DFT results

Task: estimate the rev-vdW-DF2 result for Zn(Al) in AlLa₂Mg (space group No. 123) (substituted fraction x = 1/8) (remark: doubtful: it includes the strain energy of another functional's geometry).
Answer: substitution energy 0.1 eV

Q: What does PBEsol+D3(BJ) give for Sb(P) in Cd₂CsP₂Rb (space group No. 164) (substituted fraction x = 1/8) (remark: doubtful: it includes the strain energy of another functional's geometry)?
A: The substitution energy is 0.2 eV.

Q: What does DFT-r2SCAN give for ScCo (space group Pm-3m)?
A: The largest spin moment on one atom is 1.033 μB.

Task: estimate the DFT-HSE06 result for Ag2CdSiS3Se (space group Cm).
Answer: shortest distance between two atoms 2.135 Å